Simulation summary

hydrogenated a-SiCN containing 39 atom % H (Si$_{36}$N$_{22}$C$_{28}$H$_{54}$ supercell), reaction Si-H + H2S → Si-SH + H2 of one molecule with one Si-H bond, r(Si–H) = 1.5 Å, one bond selected for low E$_{TS}$, attacked Si CN = 2 (H) + 1 (N) + 1 (C), leaving H CN = 1 (Si) by transition-state theory on r2SCAN+rVV10 (remark: not checked against measurements; the glass is a bond-switching model; no tunnelling or back reaction) → base-10 logarithm of the ZPE-inclusive rate prefactor in s⁻¹ at 900 °C 11.5
hydrogenated amorphous silicon nitride (SiN:H) with 20% H (modelled as Si44N62H26), reaction Si-N + H2 → Si-H + H-N of one molecule with one Si-N bond, at one 1.75 Å bond picked for a low transition state, with the attacked Si bonded to 4 N, and the leaving N to 3 Si at angles of 116° and 133° to the bond by transition-state theory on r2SCAN+rVV10 (remark: not checked against measurements; the glass is a bond-switching model; other bonds change too; the attacked bond doesn't fully break; no tunnelling or back reaction) → base-10 logarithm of the ZPE-inclusive rate prefactor in s⁻¹ at 25 °C 12.4, log₁₀ k (k in s⁻¹, from the reactant complex, 400 °C) 3.4, lg r at 400 °C (reaction frequency r per bond in s⁻¹, gas uptake equilibrated at 1 bar) -3.1, base-10 logarithm of the ZPE-inclusive rate prefactor in s⁻¹ at 400 °C 12.2, log₁₀ k (k in s⁻¹, from the reactant complex, 900 °C) 6.9, lg r at 900 °C (reaction frequency r per bond in s⁻¹, gas uptake equilibrated at 1 bar) 1.0
PSG with a cation fraction P/(P + Si) of 1/9 (model Si$_{32}$P$_{4}$O$_{74}$), reaction P-O + NH3 → P-NH2 + H-O of one molecule with one P-O bond, at a representative 1.55 Å P–O bond, attacked P coordinated by 4 O, leaving O by 1 P and 1 Si, P–O–Si angle 147° by transition-state theory on r2SCAN+rVV10 (remark: not checked against measurements; the glass is a bond-switching model; no tunnelling or back reaction) → base-10 logarithm of the ZPE-inclusive rate prefactor in s⁻¹ at 25 °C 12.2, log₁₀ k (k in s⁻¹, from the reactant complex, 400 °C) -2.6, lg r at 400 °C (reaction frequency r per bond in s⁻¹, gas uptake equilibrated at 1 bar) -7.6, base-10 logarithm of the ZPE-inclusive rate prefactor in s⁻¹ at 400 °C 11.7, log₁₀ k (k in s⁻¹, from the reactant complex, 900 °C) 3.3, lg r at 900 °C (reaction frequency r per bond in s⁻¹, gas uptake equilibrated at 1 bar) -2.5
GeO$_{2}$ in non-crystalline form, reaction Ge-O + H2O → Ge-OH + H-O of one molecule with one Ge-O bond, single typical site: bond length 1.76 Å, Ge under attack with 4 O neighbors, departing O with 2 Ge neighbors and a bond angle of 126° by transition-state theory on r2SCAN+rVV10 (remark: not checked against measurements; a learned potential made the glass; other bonds change too; the highest of 2 saddles; includes the molecule's move from another atom, where it may react more easily; no tunnelling or back reaction) → base-10 logarithm of the ZPE-inclusive rate prefactor in s⁻¹ at 25 °C 14.5, log₁₀ k (k in s⁻¹, from the reactant complex, 400 °C) 2.9, base-10 logarithm of the ZPE-inclusive rate prefactor in s⁻¹ at 400 °C 13.7, log₁₀ k (k in s⁻¹, from the reactant complex, 900 °C) 7.2, base-10 logarithm of the ZPE-inclusive rate prefactor in s⁻¹ at 900 °C 13.4
Zn$_{2}$SiO$_{4}$ in non-crystalline form, reaction Si-O + H2O → Si-OH + H-O of one molecule with one Si-O bond, for cleavage of an individual 1.62 Å Si–O bond chosen for a low-lying transition state, target Si bearing 4 O, departing O shared by 1 Si and 2 Zn at 95° and 142° to that bond by transition-state theory on r2SCAN+rVV10 (remark: not checked against measurements; a learned potential made the glass; other bonds change too; includes the molecule's move from another atom, where it may react more easily; rough, as the saddle's unstable mode wasn't resolved; the attacked bond doesn't fully break; no tunnelling or back reaction) → base-10 logarithm of the ZPE-inclusive rate prefactor in s⁻¹ at 25 °C 13.0, base-10 logarithm of the ZPE-inclusive rate prefactor in s⁻¹ at 400 °C 12.9, base-10 logarithm of the ZPE-inclusive rate prefactor in s⁻¹ at 900 °C 12.9
amorphous SiOCN with 11% H (modelled as Si40O40N18C10H14), reaction Si-N + H2O → Si-OH + H-N of one molecule with one Si-N bond, at one 1.73 Å bond picked as typical, with the attacked Si bonded to 2 O, 1 N and 1 C, and the leaving N to 3 Si at angles of 116° and 118° to the bond by transition-state theory on r2SCAN+rVV10 (remark: not checked against measurements; the glass is a bond-switching model; the attacked bond doesn't fully break; a higher saddle may lie on the way; no tunnelling or back reaction) → base-10 logarithm of the ZPE-inclusive rate prefactor in s⁻¹ at 25 °C 12.4, log₁₀ k (k in s⁻¹, from the reactant complex, 400 °C) -4.4, lg r at 400 °C (reaction frequency r per bond in s⁻¹, gas uptake equilibrated at 1 bar) -6.7, base-10 logarithm of the ZPE-inclusive rate prefactor in s⁻¹ at 400 °C 11.5, log₁₀ k (k in s⁻¹, from the reactant complex, 900 °C) 2.1, lg r at 900 °C (reaction frequency r per bond in s⁻¹, gas uptake equilibrated at 1 bar) -1.7
SiO$_{2}$ glass of ordinary density modelled by the bond-switching method, reaction Si-O + H2O → Si-OH + H-O of one molecule with one Si-O bond, single site chosen for a low-energy product: bond length 1.64 Å, Si under attack with 4 O neighbors, departing O with 2 Si neighbors and a bond angle of 143° by transition-state theory on r2SCAN+rVV10 (remark: not checked against measurements; the glass is a bond-switching model; no tunnelling or back reaction) → base-10 logarithm of the ZPE-inclusive rate prefactor in s⁻¹ at 25 °C 13.7, log₁₀ k (k in s⁻¹, from the reactant complex, 400 °C) 4.9, lg r at 400 °C (reaction frequency r per bond in s⁻¹, gas uptake equilibrated at 1 bar) -0.4, base-10 logarithm of the ZPE-inclusive rate prefactor in s⁻¹ at 400 °C 12.6, log₁₀ k (k in s⁻¹, from the reactant complex, 900 °C) 7.9, lg r at 900 °C (reaction frequency r per bond in s⁻¹, gas uptake equilibrated at 1 bar) 1.9
Si$_{28}$B$_{6}$P$_{4}$O$_{75}$ model of BPSG with three B and two P for every 14 Si, reaction P-O + H2O → P-OH + H-O of one molecule with one P-O bond, at a representative 1.57 Å P–O bond, attacked P coordinated by 4 O, leaving O by 1 P and 1 Si, P–O–Si angle 127° by transition-state theory on r2SCAN+rVV10 (remark: not checked against measurements; the glass is a bond-switching model; other bonds change too; the highest of 3 saddles; the H passes by way of another atom; includes the molecule's move from another atom, where it may react more easily; rough, as the saddle's unstable mode wasn't resolved; a higher saddle may lie on the way; no tunnelling or back reaction) → base-10 logarithm of the ZPE-inclusive rate prefactor in s⁻¹ at 25 °C 13.6, log₁₀ k (k in s⁻¹, from the reactant complex, 400 °C) 1.2, base-10 logarithm of the ZPE-inclusive rate prefactor in s⁻¹ at 400 °C 13.5, log₁₀ k (k in s⁻¹, from the reactant complex, 900 °C) 6.5, base-10 logarithm of the ZPE-inclusive rate prefactor in s⁻¹ at 900 °C 13.5